Calculated properties

| crystal | space group | case | theory | remark | result |
|---|---|---|---|---|---|
| surface reaction HCHO* → HCO* + H* over Ru(0001) at a chd coverage of 1.9 per nm² | - | 1.59 nm² cell, chd: 1,3-cyclohexadiene | harmonic transition-state theory on rev-vdW-DF2 | this method missed its lab check on clean surfaces' barriers; an adsorbed state may be short-lived | base-10 logarithm of the per-site reverse rate constant in s⁻¹ at 300 °C and unit coverages 8.4 |
| indium zinc oxide (amorphous, 1 In per 2 Zn) | - | Zn atom (neighbours O at 1.95, 1.96, 1.98 and 1.99 Å; nearest metal Zn at 2.81 Å; 2.31 Å from the defect) at interstitial H (charge +1; as a hydroxyl; nearest metals Zn at 2.3 Å, Zn at 2.4 Å, Zn at 2.6 Å, Zn at 2.6 Å and Zn at 2.6 Å) | HSE06 ΔSCF on r²SCAN geometries | not checked against measurements; a learned potential made the glass; without the cell's charged background, about 0.2 eV higher per unit of positive charge | Zn 2p core-level binding energy shift relative to the Zn average in the defect-free film 0.57 eV |
| atomic Br adsorbed on Al-terminated D023-ZrAl3(110) | - | - | detailed balance with unit sticking on RPBE//rev-vdW-DF2 | the same calculation in rev-vdW-DF2 missed its lab check on binding energies | log10(k_des/s⁻¹) at 200 °C -19.9; log10(k_des/s⁻¹) at 300 °C -14.0; log10(k_des/s⁻¹) at 400 °C -9.9 |
| rhombohedral LaAlO3 | R-3c | Si on Al's site next to a vacancy of Al, charge -2, atom: O with 1 Si at 1.71 Å and 4 La at 2.46 to 2.72 Å, 1.7 Å from the defect | PBEsol ΔSCF on r²SCAN geometries | such values missed their lab check | O 1s core-level binding energy shift from the defect-free crystal -0.39 eV |
| reaction 2 NiCp2(g) + 3 Al(CH3)3(g) → Ni2Al3(s) + 69/14 CpH(g) + 61/14 CH4(g) | - | - | rev-vdW-DF2 | this method missed its lab check, putting depositions too far uphill | reaction energy (electronic) -5.41 eV; reaction free energy at 200 °C with each gas at 1 bar -7.00 eV; reaction free energy at 300 °C with each gas at 1 bar -7.34 eV; reaction free energy at 400 °C with each gas at 1 bar -7.65 eV |
| adsorbate-free Si(111) (2×2) surface with adatoms and rest atoms | - | C atom (bonded to H, C and N; one of 2 alike) of intact adsorbed pyridine, θ = 0.65 nm⁻² | HSE06 ΔSCF on r²SCAN+rVV10 geometries | the real surface's full reconstruction is left out; less sure, as electrons probably drifted into a level that the hole pulls down | C 1s BE (vs. E_vac of the adsorbate-free surface, one-point calibration to experiment) 289.66 eV |
| SiO₂ (amorphous) with 2.1 × 10¹⁴ OSiMe3/cm² and 2.1 × 10¹⁴ OH/cm² | - | etch step (*O)3Si(OH) + HCl(g) → (*O)3SiCl + H2O(g) (HCl replacing OH), reaction site: Si, initial bonds to O: 1.60, 1.61, 1.62 and 1.65 Å, bond broken: 1.62 Å, cell area: 1.45 nm² | HSE06-D3(BJ)//r²SCAN+rVV10 with a CCSD(T) cluster correction | not checked against measurements; one patch of a glass that a learned potential made; one site of one small amorphous model | adsorption energy of the pre-reaction complex (negative if exothermic) -0.22 eV; reaction energy from separated reactants to separated products 0.38 eV; E(adsorbed products) − E(separated reactants) 0.56 eV; E_des of the gaseous product -0.18 eV |
| the reaction N2H4* → NH2NH* + H* on Ir(211) precovered with 1.8 CH2CHCH2 per nm² | - | 1.09 nm² cell | rev-vdW-DF2 | - | N-H bond length in the transition state (breaking bond) 1.48 Å; ν_imag of the transition state (magnitude, slab frozen) 1046 cm^-1; Q_ads^TS (Bader, net) 0.03 e; ZPE correction to the forward barrier -0.22 eV |
| gaseous Mn(OH)(Me-amd)⁺ | - | quintet, cation of: (N,N'-dimethylacetamidinato)(hydroxo)manganese | PBE0-D3(BJ)//ωB97X-D3(BJ) | - | ΔE_elec (septet minus quintet) 0.35 eV |
| gas-phase dissociation P(NH2)(NHtBu)2⁺ → P(NHtBu)2⁺ + NH2 | - | - | ωB97M-V//ωB97X-D3(BJ) | not checked against measurements | ΔE_diss(0 K) 1.73 eV |
| reaction Ni(Cp)* → Ni* + (Cp)* on Al-terminated NiAl(100) | - | - | harmonic transition-state theory on r²SCAN+rVV10//rev-vdW-DF2 | the same calculation in rev-vdW-DF2 missed its lab check on barriers; a much lower path may exist; the saddle is mainly another motion than the bond's breaking | log10(k_f/s⁻¹) at 200 °C -0.7; log10(k_f/s⁻¹) at 300 °C 1.6; log10(k_f/s⁻¹) at 400 °C 3.2; base-10 logarithm of the per-site reverse rate constant in s⁻¹ at 300 °C and unit coverages 4.7 |
| AlN | P6₃mc | Ca replacing Al at a mixed edge–screw threading dislocation with an a+c Burgers vector, 1/3⟨11-23⟩(11̄00) slip system, dislocation line along [0001], lowest-energy core configuration found, 1 defect per 10.0 Å of dislocation length | r2SCAN meta-GGA | not checked against measurements | (0/-1) transition level above the bulk valence band maximum for the defect at the dislocation core 1.36 eV; charge transition level ε(+1/0) in the bulk, relative to the VBM 0.11 eV; charge transition level ε(0/-1) in the bulk, relative to the VBM 0.57 eV |
| amorphous InGaZnO4 of low density (5.53 g/cm³) | - | H atom (neighbours Ga at 1.56 Å (which has 3 O); nearest O at 2.53 and 2.67 Å) at an O vacancy with one H 2.7 Å away (charge -1; as H on metal; the missing O was bonded to 1 Ga and 2 Zn; the metals nearest to the vacant site are Ga at 1.4 Å, Zn at 1.8 Å, Ga at 2.9 Å, Zn at 3.4 Å and Ga at 3.7 Å) | HSE06 on r²SCAN geometries | such values missed their lab check, which had only other elements; a learned potential made the glass; metals trap two of the electrons, and in HSE06 such forms are almost never as stable as charge +1 | electric quadrupole coupling constant C_Q of the ²H nucleus 0.075 MHz; η_Q 0.13 |
| indium zinc oxide (amorphous, 1 In per 3 Zn) | - | In atom (bonded to 6 O; to 5 O without the defect; 3.62 Å from the defect) at an O vacancy holding two H (charge +2; as one H on metal and a hydroxyl; the missing O was bonded to 3 In and 1 Zn; nearest metals Zn at 1.7 Å, In at 2.0 Å, In at 2.6 Å, In at 3.0 Å and In at 3.6 Å) | r2SCAN meta-GGA | not checked against measurements; a learned potential made the glass; without the cell's charged background, about 0.2 eV higher per unit of positive charge; with the core hole its sign may differ | initial-state chemical shift of the In 1s binding energy from its mean in the defect-free film -0.10 eV; defect-induced initial-state shift in the In 1s binding energy of the same atom 0.00 eV |
| TiSi₂ | P6₂22 | C40, [1̄21̄0](0001) shear, all other σ_ij = 0 | r2SCAN meta-GGA | - | Cauchy shear stress at 1.4% shear strain 1.42 GPa; Cauchy shear stress at 3.5% shear strain 3.51 GPa; Cauchy shear stress at 7% shear strain 6.80 GPa; Cauchy shear stress at 10.5% shear strain 9.54 GPa; Cauchy shear stress at 14% shear strain 11.6 GPa; Cauchy shear stress at 17.5% shear strain 13.1 GPa |
| OsAl | Pm3̄m | vacancy-assisted beryllium migration, occupying the Os lattice site, associated with a missing Os atom | optB86b-vdW on r²SCAN geometries | the same calculation in r2SCAN missed its lab check; an upper bound | Q at fixed vacancy concentration 2.46 eV |
| Langmuir–Hinshelwood step SiH₄* + Br* → SiH₃* + HBr* on Br-precovered (6.5 Br per nm²), Si-terminated NbSi₂(101̄2) | - | slab cell with a surface area of 1.53 nm² | rev-vdW-DF2 | this method missed its lab check on clean surfaces' barriers; the barrier may be too high, as the path starts above the reactants' lowest state; the surface itself rearranges; the layer rearranges into a higher form than its reference, and a lower one may exist; it binds differently on the clean surface; the clean surface's value is doubtful | E_TS(covered) − E_TS(clean), both relative to the gas phase 1.73 eV |
| Ti on Zr's site in amorphous Cu50Zr50 | - | mean over sites | PBEsol on r²SCAN geometries | the same calculation in r2SCAN missed its lab check; a learned potential made the glass; the electronic state varies in some hops; only 1 site gave a value; sites were chosen for an easy hop of the host's atom | ΔE_a vs Zr self-diffusion, vacancy hop (barrier difference − binding) 0.46 eV |
| lone Ag adatom at a square-microfaceted A step on Cu(111) | - | - | DFT (PBEsol) | the same calculation in r2SCAN+rVV10 missed its lab check on metal adatoms | energy change on adsorbing a free atom at the step's foot (negative if bound) -3.136 eV |
| diamond-cubic Ge | Fd-3m | Si on Ge's site next to interstitial Li, at the measured lattice, charge +1, C2v symmetry, local vibrational mode: the 3rd highest of 6 | r2SCAN meta-GGA | - | fractional contribution of the defect's lithium atom to the kinetic energy of the mode 0.71; fractional contribution of the defect's silicon atom to the kinetic energy of the mode 0.10; fraction of the mode's kinetic energy on a Ge atom 2.53 Å from the defect's Li atom (larger fraction of 2 such atoms) 0.06; lower of the kinetic energy distribution (KED) fractions for the 2 germanium atoms 2.53 Å from the defect's lithium 0.05; tilt of the defect Li atom's oscillation direction away from ⟨110⟩ 20 degrees |
| aqueous conversion of [Bi(C2H7O7P2)(H2O)7]²⁺ (square antiprismatic, singlet, ligand bound by 1 phosphoryl O, protonated at alcohol O and phosphoryl O ×3) to [Bi(C2H7O7P2)(H2O)6]²⁺ (square antiprismatic, singlet, ligand bound by 2 phosphoryl O, protonated at alcohol O and phosphoryl O ×3) | - | balanced by liquid water; ligand, in any protonation state: 1-hydroxyethane-1,1-diphosphonate | ωB97M-V/SMD//B3LYP-D4 with 12 explicit outer waters and a learned potential's vibrations | not checked against measurements; unsure by about 10 kJ/mol | ΔG° at 25 °C 5.0 kJ/mol |
| substitutional Cu on Al sites at the NiAl(110)/3C-SiC(111) interface (Si-terminated SiC) | - | area per solute 1.16 nm², supercell with 10:14 surface cells, rotation angle 10.9°, in-plane strains in SiC of 1.4% and -0.6% | DFT (PBEsol) | the same calculation in r2SCAN missed its lab check; an idealized interface, with no sites tried inside the SiC; includes a transfer of charge that parted faces wouldn't have | effect of solute on work of separation, per solute atom, Rice-Wang (positive = cohesion-enhancing, negative = embrittling), SiC-side fracture surface carrying the solute 1.90 eV |
| indium gallium oxide (amorphous, 1 In per 5 Ga) | - | O atom (bonded to 1 In and 3 Ga; to 1 In and 2 Ga without the defect; 2.46 Å from the defect) at interstitial H (charge -1; as H on metal; nearest metals Ga at 1.9 Å, In at 1.9 Å, Ga at 3.0 Å, Ga at 3.2 Å and Ga at 3.5 Å) | r2SCAN meta-GGA | not checked against measurements; a learned potential made the glass; usually not the lowest form at this charge; without the cell's charged background, about 0.2 eV higher per unit of positive charge; with the core hole its sign may differ | initial-state chemical shift of the O 1s binding energy from its mean in the defect-free film -0.54 eV; defect-induced initial-state shift in the O 1s binding energy of the same atom -0.25 eV |
| aqueous conversion of [ReO3(C2H4O2)(OH)] (distorted trigonal bipyramidal, singlet, ligand bound by 1 carboxyl O, protonated at carboxyl O) to [ReO3(C2H3O2)(H2O)] (octahedral, singlet, ligand bound by 2 carboxyl O) | - | balanced by liquid water; ligand, in any protonation state: acetate | PBE0-D3(BJ)/SMD//B3LYP-D4 with no outer waters | not checked against measurements | ΔG° at 25 °C 5.9 kJ/mol |